Hf(NMe2)4 adsorbed on bare Ge(100), with buckled dimers (p(2×2)), coverage 0.78 per nm², intact by HSE06-D3//r²SCAN+rVV10 (remark: the same calculation in r2SCAN+rVV10 missed its lab check) => E_slab+ads − E_slab − E_ads,free -2.95 eV
atomic Cl adsorbed on bare monoclinic ZrO2(-111), coverage 0.75 per nm² by RPBE-D3//r²SCAN+rVV10 (remark: not checked against measurements) => E_slab+ads − E_slab − E_ads,free -1.24 eV, adsorption energy per half Cl2 molecule consumed, free Cl2 as reference 0.05 eV
CO2 adsorbed on RhSi(011) (MnP type, b < a < c setting) with Si termination by optB88-vdW//rev-vdW-DF2 (remark: the same calculation in rev-vdW-DF2 missed its lab check) => chemisorption or physisorption energy (negative if bound) -0.77 eV, E_form (ref. H2O(g), CH4(g), H2(g)) 1.10 eV
AlMe3 adsorbed on chlorinated α-Al2O3(0001), with 5.1 terminal Cl and 5.1 bridging OH per nm², coverage 0.73 per nm², intact by HSE06-D3//r²SCAN+rVV10 (remark: not checked against measurements; counts from the monomer, though the vapour can be largely dimers; at best metastable, as a reacted form is lower in r2SCAN+rVV10) => E_slab+ads − E_slab − E_ads,free -0.61 eV
imidazole adsorbed on TiN(111), with a full layer of O in the places of the next N, and H on one O in three, coverage 1.08 per nm², intact by vdW-DF2 (remark: not checked against measurements; an idealized termination) => E_slab+ads − E_slab − E_ads,free -0.69 eV
3-hexyne adsorbed on W(110), with half a layer of O in threefold hollows (2×1), molecular adsorbate, areal density 0.88 nm⁻² by rev-vdW-DF2 (remark: not checked against measurements; a bond of the surface opens) => E_slab+ads − E_slab − E_ads,free -3.53 eV
acetylacetone (enol) adsorbed on amorphous SiO2 with 4.1 Si-CH3 per nm², molecular adsorbate, areal density 0.69 nm⁻² by RPBE-D3//r²SCAN+rVV10 (remark: not checked against measurements; one small patch, and a learned potential made the glass; at best metastable, as a reacted form is lower in r2SCAN+rVV10) => E_slab+ads − E_slab − E_ads,free -0.54 eV
H2 on acac-precovered Ru(0001) (2.5 acac/nm²), 1.59 nm² cell, acac: acetylacetonate by rev-vdW-DF2 (remark: this method missed its lab check on clean surfaces) => chemisorption or physisorption energy (negative if bound) -0.48 eV
hexafluoroacetylacetone (enol) adsorbed on hydroxylated monoclinic HfO2(-111), with 2.3 terminal OH and 2.3 bridging OH per nm², molecular adsorbate, areal density 0.76 nm⁻² by RPBE-D3//r²SCAN+rVV10 (remark: not checked against measurements; at best metastable, as a reacted form is lower in r2SCAN+rVV10; a bond of the surface opens) => E_slab+ads − E_slab − E_ads,free -0.78 eV
Mo2N(001) slab (β phase, Mo/N termination) with CH4 adsorbed by r²SCAN+rVV10//rev-vdW-DF2 (remark: the same calculation in rev-vdW-DF2 missed its lab check) => chemisorption or physisorption energy (negative if bound) -0.29 eV
aniline adsorbed on fluorinated β-Ga2O3(010), with 2.9 terminal F and 8.7 bridging F per nm², molecular adsorbate, areal density 0.73 nm⁻² by RPBE-D3//r²SCAN+rVV10 (remark: not checked against measurements; the surface is metastable, as it has a lower form; a bond of the surface opens) => E_slab+ads − E_slab − E_ads,free -1.84 eV
C2H4 on oxygen-covered, Al-terminated θ-CuAl2(001) (O coverage 10.9 nm⁻²), surface cell area 1.46 nm² by optB88-vdW//rev-vdW-DF2 (remark: the same calculation in rev-vdW-DF2 missed its lab check on clean surfaces; the surface itself rearranges; the layer rearranges into a higher form than its reference, and a lower one may exist; the layer has a lower arrangement that the search missed; may include a further rebuilding of the surface) => chemisorption or physisorption energy (negative if bound) -0.87 eV, weakening of adsorption relative to the clean surface (positive if weaker) 0.36 eV
1,2,4-triazole adsorbed on Co(0001), with a full layer of H in fcc hollows, coverage 1.19 per nm², intact by r²SCAN+rVV10 (remark: not checked against measurements) => E_slab+ads − E_slab − E_ads,free -0.42 eV
N2H4 adsorbed on Mo(110) in the presence of 1.1 preadsorbed ethylbenzene molecules per nm², 1.75 nm² cell, PhEt: ethylbenzene by r²SCAN+rVV10//rev-vdW-DF2 (remark: the same calculation in rev-vdW-DF2 missed its lab check on clean surfaces) => chemisorption or physisorption energy (negative if bound) -1.66 eV
C2H4 adsorbed on chlorinated rutile TiO2(110), with 2.6 terminal Cl and 2.6 bridging Cl per nm², coverage 0.87 per nm², intact by r²SCAN+rVV10 (remark: not checked against measurements; depends on the slab's thickness) => E_slab+ads − E_slab − E_ads,free -0.54 eV
NO adsorbed on Ir(111) with an O precoverage of 9.7 nm⁻², surface cell area 1.03 nm² by r²SCAN+rVV10//rev-vdW-DF2 (remark: the same calculation in rev-vdW-DF2 missed its lab check on clean surfaces; the layer rearranges into a higher form than its reference, and a lower one may exist; the search may have missed a lower arrangement of the layer) => chemisorption or physisorption energy (negative if bound) -1.50 eV, weakening of adsorption relative to the clean surface (positive if weaker) 0.76 eV
HNMe2 adsorbed on bare α-MoO3(010), molecular adsorbate, areal density 0.77 nm⁻² by rev-vdW-DF2//r²SCAN+rVV10 (remark: the gap nearly closes, so it's sensitive to the cell and method) => E_slab+ads − E_slab − E_ads,free -0.46 eV
adsorption of Pt(acac)2 on bare Cu(111), molecular adsorbate, areal density 0.67 nm⁻² by rev-vdW-DF2 (remark: the same calculation in r2SCAN+rVV10 missed its lab check) => E_slab+ads − E_slab − E_ads,free -1.54 eV
β-phase Si3N4(0001) with 6.0 NH2 and 6.0 NH per square nanometre and H2 adsorbed on it, molecular adsorbate, areal density 0.67 nm⁻² by RPBE-D3//r²SCAN+rVV10 (remark: not checked against measurements) => E_slab+ads − E_slab − E_ads,free -0.08 eV
CH3CH(CH3)OH on the (111) surface of rhodium precovered with 3.0 PF3 species per nm², surface cell area 1.01 nm² by RPBE//rev-vdW-DF2 (remark: the same calculation in rev-vdW-DF2 missed its lab check on clean surfaces) => chemisorption or physisorption energy (negative if bound) 0.09 eV, weakening of adsorption relative to the clean surface (positive if weaker) 0.03 eV
N2O adsorbed on Si(100)-(2×1), with one F on each dimer atom, coverage 0.85 per nm², intact by r²SCAN+rVV10 (remark: not checked against measurements; at best metastable, as a reacted form is lower in r2SCAN+rVV10) => E_slab+ads − E_slab − E_ads,free -0.39 eV
H2O/Al(111), clean surface, molecular adsorbate, areal density 0.91 nm⁻² by RPA@PBEsol//r²SCAN+rVV10 (remark: not checked against measurements) => E_slab+ads − E_slab − E_ads,free -0.23 eV
Hf(NMe2)4 adsorbed on 4H-SiC(0001), with one OH on each top Si atom, coverage 1.02 per nm², intact by ωB97M-V//r²SCAN+rVV10 (remark: not checked against measurements; an idealized termination; at best metastable, as a reacted form is lower in r2SCAN+rVV10) => E_slab+ads − E_slab − E_ads,free -0.93 eV
HCl adsorbed on fluorinated hexagonal La2O3(0001), with 15.0 F per nm², molecular adsorbate, areal density 0.83 nm⁻² by RPBE-D3//r²SCAN+rVV10 (remark: not checked against measurements; one of several forms of this termination; the surface is metastable, as it has a lower form; at best metastable, as a reacted form is lower in r2SCAN+rVV10) => E_slab+ads − E_slab − E_ads,free -0.27 eV